## aq. Cl₂ oxidation of In(OH)₂(H₂O)-PH₂ (In-P bond, InP cluster model), 3 additional explicit water molecules, 1 M etchant, stepwise oxidation
PBE0-D3(BJ)/SMD//B3LYP-D4 results
remark: this method missed its lab check; in ωB97M-V/SMD it lies below a neighboring minimum, so is no barrier from that side; includes the metal's uptake of water; the metal may hold too few waters
Gibbs energy of the first transition state relative to the separated reactants (P-Cl forms and Cl-Cl breaks, 25 °C): 0.4 kJ/mol

## metal-insulator-metal stack (amorphous SiO₂, Mo(110) electrodes, O excess of 1.8 atoms/nm²), Si atom (bonded to 3 O at 1.66 to 1.67 Å and 1 Mo at 2.62 Å; 2.1 Å into the amorphous SiO2 from the electrode's outer plane) in a stack
LAK ΔSCF on r2SCAN geometries results
remark: atoms' shifts narrowly missed their lab check; one small model of the interface; the stack has a lower, rebuilt form; the shift's zero is unsure by a few tenths of an eV; the frozen core made Si's shifts 12% too large in test molecules
core-level Si 2p binding-energy shift (relative to the mean line 3 to 5.5 Å from the metal in the amorphous SiO2): -2.22 eV

## SiO₂(0001) (α-quartz, 9.7 geminal silanols/nm²), surface O atom (bonded to H and Si, and to B of the adsorbate; donating an H bond to O; level with the adsorbate-free surface's top heavy atom) beside intact adsorbed BCl3, adsorbed at a surface density of 0.70 × 10¹⁴ per cm²
HSE06 ΔSCF on r2SCAN+rVV10 geometries results
remark: its lab check passed, but had no case like this
core-level O 1s binding energy (from the vacuum level of the adsorbate-free surface, calibrated to one measured line): 539.77 eV
core-level O 1s binding-energy shift (relative to the substrate's own line): 1.79 eV

## wz-AlN:Mg,Si with 16.7% Mg and 16.7% Si as percentages of all cation sites, (0001) film, εxx = εyy = +1%, single SQS cell (Al₃₂Mg₈Si₈N₄₈)
DFT-LDA results
remark: not checked against measurements
static permittivity perpendicular to c (at fixed strain): 8.61
static permittivity along c (at fixed strain): 9.99

## orthorhombic Hf0.5Zr0.5O2(100) on amorphous SiO2, O atom (bonded to 2 Si at 1.62 Å with an angle of 122°; 6.2 Å into the amorphous SiO2 from the interface) in a stack
r2SCAN ΔSCF on HSE06 geometries results
remark: atoms' shifts narrowly missed their lab check; one small model of the interface; the alloy is an ordered stand-in; includes this model's interface dipole
core-level O 1s binding-energy shift (relative to the mean line inside the orthorhombic Hf0.5Zr0.5O2): 1.82 eV

## amorphous InGaZnO₄ cooled from the melt at 270 K/ps, In atom (bonded to 6 O; 3.70 Å from the defect) at an O vacancy (charge +2; the missing O was bonded to 3 In and 1 Ga; nearest metals In at 2.2 Å, In at 2.3 Å, Ga at 2.3 Å, In at 2.7 Å and In at 3.4 Å)
HSE06 on r2SCAN geometries results
remark: such values missed their lab check, which had only other elements; a learned potential made the glass; the structure isn't a minimum in HSE06; the sign means little, as η is near 1
quadrupole coupling C_Q of ¹¹⁵In: -295 MHz

## gaseous Cu(acac)(PF3), name: (acetylacetonato)(trifluorophosphine)copper
ωB97M-V//ωB97X-D3(BJ) results
C 2p share of the orbital emptied by vertical ionization: 58 %
O 2p share of the orbital emptied by vertical ionization: 35 %
share of the orbital emptied by vertical ionization that lies outside the free atoms' occupied shells: 4 %
root-mean-square radius of the orbital emptied by vertical ionization: 1.7 Å

## Ru(C₆H₆)(ads) on RuAl(100) with Al termination
RPBE//rev-vdW-DF2 results
remark: the same calculation in rev-vdW-DF2 missed its lab check
formation energy (against Ru(s), CH4(g) and H2(g)): 6.81 eV

## regular Ge-O bond near the interface of GeO2 on Ge(001), 1.4 Å into the amorphous GeO2 from interface 1, total charge 0, reaction: Ge-O + HF → Ge-F + H-O
RPBE + transition-state theory with a kT/h prefactor results
remark: one path at one site in one model; may include a change elsewhere in the stack; the bonds that change differ from those named; more than one step, with one saddle converged; the reactants have a lower arrangement; not checked against measurements
log10 of the zero-point-corrected forward rate per second (at 125 °C): 5.8
log10 of the zero-point-corrected forward rate per second (at 400 °C): 8.9

## transfer of SiCl from adsorbed cyclo[C(CH₂CH₃)(SiCl)CHCHCHCH] to the Si-terminated (111) face of NiSi₂ to leave an adsorbed EtCp ligand
harmonic transition-state theory on r2SCAN+rVV10//rev-vdW-DF2 results
remark: the same calculation in rev-vdW-DF2 missed its lab check on barriers; no saddle, as the path falls straight to the products
log10 of the forward rate constant in s⁻¹ (200 °C): 8.7
log10 of the forward rate constant in s⁻¹ (300 °C): 9.6
log10 of the forward rate constant in s⁻¹ (400 °C): 10.3
log10 of the backward rate constant in s⁻¹ (300 °C, per site at unit coverages): 10.2

## single Mg atom on freestanding 1T-SnS₂ monolayer with one S vacancy in the top S layer, adsorption from the upper side, relaxed
r2SCAN+rVV10 results
remark: this method missed its lab check
height above the sheet's mid-plane: 2.21 Å

## wurtzite GaN with Zn on 4.17% of the cation sites and Nb on 2.08% of the cation sites, stress-free, one quasi-random Ga45Zn2NbN48 cell, single domain
r2SCAN meta-GGA results
remark: not checked against measurements
elastic constant C11: 349 GPa
elastic constant C12: 132 GPa
elastic constant C13: 97 GPa
elastic constant C33: 380 GPa
elastic constant C44: 93 GPa

## gas-phase reaction AlH2(EtCp) → AlH(EtCp) + H
a collision-limit estimate on r2SCAN-D4//PBE0-D3(BJ) with Lindemann falloff results
remark: not checked against measurements
log10 of an upper bound on the rate constant in s⁻¹ (300 °C, in 100 Pa of N2): -12.5

## OSG (SiCOH) with two methyl groups per three Si atoms (modeled as Si₂₇C₁₈O₄₅H₅₄), reaction Si-O + HF → Si-F + H-O of one molecule with one Si-O bond, lowest value found among bonds of this type
r2SCAN on r2SCAN+rVV10 geometries results
remark: the same calculation in r2SCAN+rVV10 missed its lab check on reaction energies; the glass is a bond-switching model
reaction energy (from the free gas and the empty glass, negative if favourable): -0.70 eV

## (2×2)-O_fcc/Ir(111) at θ_O = 0.25, C atom (in C10H28N5Ta; bonded to 3 H and N; one of 9 alike) of reacted Ta(NMe2)5 (split into C10H28N5Ta (on Ir and O) and 2 × H (on Ir)), adsorbed at a surface density of 0.98 × 10¹⁴ per cm²
r2SCAN+rVV10 results
remark: other products may be lower
bond length C-H: 1.09 Å
bond length C-N: 1.48 Å
height above the adsorbate-free surface's top heavy atom: 2.8 Å

## perovskite SrTiO3 with 1 Sr vacancy and 1 O vacancy in 4 formula units, lowest arrangement found, stress-free, space group P1, pseudocubic axes a ≤ b ≤ c, single domain at 0 K and fixed strain
DFT (PBEsol) results
remark: the same calculation in r2SCAN+rVV10 missed its lab check; functionals disagree over twofold along one direction; functionals disagree on whether it's polar; the cell is polar, so this may be a frozen ferroelectric's response; omits the quantum motion that keeps real SrTiO3 non-polar
mean static permittivity: 36.3
static permittivity along a: 37.2
static permittivity along b: 20.5
static permittivity along c: 51.1

## S substituting for W at the (112)[1-10] symmetric tilt grain boundary in C11b WSi2, most stable site, one solute atom per 0.82 nm²
r2SCAN meta-GGA results
shortest S-Si distance from the solute: 2.33 Å
shortest S-W distance from the solute: 2.57 Å
Voronoi volume of the S solute: 16.4 Å³

## halite-type Al₀.₇₅Sc₀.₂₅N with indium replacing 4.17% of the host cations, zero stress, one Al₃₄Sc₁₂In₂N₄₈ special quasirandom structure (SQS)
DFT-LDA results
remark: the same calculation in HSE06 missed its lab check
theoretical band gap (counting any defect levels): 1.73 eV

## β-Ga₂O₃ (C2/m), Be-on-Ga substitution, Ga tetrahedral site, q = -1
DFT (PBEsol) results
distance from Be to O (the 2 nearest O): 1.66 Å
stretching force constant between Be and O (the 2 nearest O): 4.4 eV/Å²
distance from Be to O (the 3rd nearest O): 1.68 Å
stretching force constant between Be and O (the 3rd nearest O): 3.4 eV/Å²
distance from Be to O (the 4th nearest O): 1.81 Å
stretching force constant between Be and O (the 4th nearest O): -0.7 eV/Å²

## monoclinic (P21/c) ZrO2 with Y on 12.5% of the cation sites and compensating vacancies on 3.12% of the O sites, with the dopants clustered on neighbouring sites, unstrained Zr₂₈Y₄O₆₂ supercell
DFT (PBEsol) results
remark: not checked against measurements; the polar phase is strongly distorted
energy relative to the polar Pca21 phase: -33.3 meV per formula unit

## Si (Fd-3m), shear plane (110), shear direction [001], remaining stresses zero
r2SCAN meta-GGA results
shortest Si-Si distance (among the unstrained crystal's neighbours, at the highest stress): 2.3 Å
longest Si-Si distance (among the unstrained crystal's neighbours, at the highest stress): 2.58 Å

## Sc-doped, O-deficient tetragonal ZrO₂ (P42/nmc) with Sc on 6.25% of cation sites and compensating vacancies on 1.56% of O sites, Zr₃₀Sc₂O₆₃ SQS supercell, one configuration, matched to the polar phase's (001) plane at +1% biaxial strain, own lowest-energy orientation
r2SCAN+rVV10 results
mean Born effective charge of Sc: 3.96 e
mean Born effective charge of Zr: 5.38 e
mean Born effective charge of O: -2.69 e

## ScSi (Cmcm), Si vacancy
r2SCAN + dilute-defect thermodynamics results
remark: not checked against measurements; it's magnetic in only some functionals
effective formation energy at low temperature (stoichiometric crystal): 2.12 eV

## cubic GaSb, Cl-on-Sb substitution
HSE06 hybrid DFT results
remark: an unsure finite-size correction; spin-orbit coupling matters here, and is left out
transition level above valence band (+2/0): 0.50 eV
transition level below conduction band (+2/0): 0.38 eV